Calculations on TaTiSi (space group I4/mmm) with HISS (remark: without LO-TO splitting) yield a highest-frequency Γ mode without LO–TO splitting of 441 cm⁻¹.
Calculations on LaOH (space group R-3m) with HSE yield an atomic volume of 15.6 Å3/atom.
Calculations on GaAl<sub>3</sub>P<sub>3</sub>Sb (space group Cm) (-2% strain applied along the [010] axis) with HSE yield an atomic volume of 22.3 Å3/atom.
Calculations on Hf<sub>2</sub>TiS<sub>3</sub>Se<sub>3</sub> (space group P3m1) with HSE06+D3(BJ) yield a calculated bandgap of 1.00 eV.
With GGA-PBEsol, we obtain for Mn3Mo (space group Immm) (-1.6% biaxial strain in the (001) plane) a minimum optical phonon frequency ω<sub>min</sub> at the Γ point (imaginary modes negative) of 138.8 cm⁻¹.
Calculations on Sr<sub>2</sub>Li<sub>2</sub>CoO<sub>2</sub>S<sub>2</sub> (space group I4/mmm) (-0.75% strain applied along the [001] axis) with MACE-MPA-0 (machine-learned potential) (remark: doubtful: it relaxed to a cell whose proportions differ from the given one's by over 8%) yield a minimum optical phonon frequency ω<sub>min</sub> at the Γ point (imaginary modes negative) of 78.92 cm⁻¹.
Calculations on ZnCd<sub>4</sub>SSe<sub>4</sub> (space group Imm2) with HSE yield a calculated minimum direct energy gap of 1.673 eV.
Calculations on LaYBi<sub>2</sub> (space group R-3m) (-1% biaxial strain parallel to (10-10)) with r²SCAN yield a minimum optical phonon frequency ω<sub>min</sub> at the Γ point (imaginary modes negative) of 84.32 cm⁻¹.